DFT results

At the HSE06 level, Zn$_{5}$SeS$_{4}$ in I$\bar{4}$m2, No. 119 shows an E$_{f}$ of -0.95 eV/atom.
At the PBEsol level, TiNb$_{6}$Al in R$\bar{3}$m, No. 166 shows a mass per unit volume of 7.67 g/cm3, an energy relative to competing phases of 53 meV per atom and a total DOS at the Fermi energy of 1.23 per eV per atom.
At the phonons at Γ and the response to a field (r2SCAN+rVV10) level, TlTaS$_{3}$ in Pnma, No. 62 (temperature: 600, bands: hse06, carriers: electrons, doping: 19) shows an ε$_{static}$ as supplied to AMSET of 71.0 and an effective polar phonon frequency in energy units of 20 meV.
According to r²SCAN, Ge2Nb2N5 in P-3m1 has a magnetic moment per atom of 0.00 μ_B/atom.
At the r²SCAN level, NaSmRhTaO$_{6}$ in P2$_{1}$/m, No. 11 shows a static dielectric constant of 38.8.
At the r²SCAN level, MoSb2O6 in Aea2 (remark: without LO-TO splitting) shows a highest-frequency Γ mode without LO–TO splitting of 966 cm^-1.
In the lab, MnS (α, Fm-3m) shows an ordered moment of 5 μB (for Mn, 4.2 K). At the r2SCAN+U level, manganese sulfide (MnS) in P6$_{3}$/mmc, No. 194 shows a highest magnetic moment on any atom of 4.40 μB, a μ$_{0M}$ of 0.00 T and a min(E$_{non}$-FM) − E$_{FM}$ of -127 meV per magnetic atom.
At the r²SCAN level, the (001) surface of YAc3Be4O10 in P1 shows a surface energy per unit area of 1.21 J/m².